loss of one H atom from adsorbed C₂H₂ to the Cu(111) surface, leaving CHC* and H*
functional: r²SCAN+rVV10//rev-vdW-DF2
remark: the same calculation in rev-vdW-DF2 missed its lab check
activation barrier from the adsorbed reactant: 1.70 eV
energy of the transition state relative to the gas-phase reactant: -0.21 eV

N(CH₃)₂* → CH₃NCH₂* + H* on Co/Si-terminated CoSi(100)
functional: rev-vdW-DF2
remark: this method missed its lab check
activation barrier from the adsorbed reactant: 0.79 eV